With DFT (PBEsol), we obtain for CaAuBi in P63mc, No. 186 (-1.5% isotropic strain within the (0001) plane) a power reflection coefficient at 589 nm of 54.15 %, an index of refraction n for 589 nm light of 4.548, an imaginary part of the refractive index at 589 nm of 2.982, an index of refraction n for 193 nm light of 1.218 and an imaginary part of the refractive index at 193 nm of 2.096.
With PET-OMat-S (machine-learned potential), we obtain for HgBe3S3Se in Pmm2, No. 25 (remark: without LO-TO splitting) a highest phonon wavenumber at q = 0 (without LO–TO splitting) of 600 cm^-1.
Calculations on CuAu-type copper indium sulfide (-1.6% isotropic strain within the (001) plane) with evGW0@r2SCAN yield a strong-absorption onset (α = 10 μm⁻¹) of 2.153 eV, a power reflection coefficient at 589 nm of 25.37 %, an index of refraction n for 589 nm light of 2.960, an imaginary part of the refractive index at 589 nm of 0.428, an index of refraction n for 193 nm light of 2.587 and an imaginary part of the refractive index at 193 nm of 1.706. When unstrained CuInS2 (chalcopyrite, I-42d) is measured, the refractive index is 2.6.
Calculations on Cu3PSSe3 in Cm, No. 8 with PET-OMAD-S (machine-learned potential) yield a Voigt–Reuss–Hill shear modulus of 29.14 GPa, a VRH Young's modulus of 77.75 GPa, a Voigt-Reuss-Hill Poisson ratio ν_VRH of 0.334, a polycrystalline longitudinal elastic wave velocity vl of 4.684 km/s, a transverse elastic wave velocity in the polycrystal of 2.337 km/s and a Debye temperature (elastic) of 292.1 K.
With PET-OMAD-S (machine-learned potential), we obtain for BaBiPS4 in C2/m a V/N of 24.9 Å³/atom.
Calculations on NaCuMnTeSe in P3m1, No. 156 with PBEsol+DMFT yield a largest long-lived d-shell local moment in the paramagnetic state of 4.747 μB and a largest equal-time local magnetic moment of any d shell of 4.774 μB.
With DFT (PBEsol), we obtain for Rb2LiScH6 in Fm-3m, No. 225 a Debye temperature (elastic) of 340.2 K.
Calculations on Pb2LiCuS2F2 in P-4m2, No. 115 (-2.4% isotropic strain within the (001) plane) with DFT (PBEsol) yield a calculated band gap of 1.13 eV.
Calculations on Mg2NiCu in Fm-3m, No. 225 with HSE12s yield an average DOS within approximately ±0.2 eV of the Fermi level of 0.328 states/eV per atom, an average Fermi velocity of 10.40 10⁵ m/s, a Voigt–Reuss–Hill shear modulus of 35.47 GPa, a VRH Young's modulus of 92.27 GPa, a C11 of 99.90 GPa and a C12 of 65.82 GPa.
With r2SCAN meta-GGA, we obtain for PdTa2O6 in P42/mnm, No. 136 (lattice parameters set to NiTa2O6 values) (remark: doubtful: a missing or small moment may come from starting with too little spin, or none) an average DOS within approximately ±0.4 eV of the Fermi level of 0.454 states/eV per atom.
Calculations on C6H8N8O8 in C2/m with HSE06+D3 yield a calculated band gap of 1.82 eV.
With DFT (PBEsol), we obtain for Mg2HgZnSe3S in Cm (at 4.5 GPa) a me* of 0.14 m₀.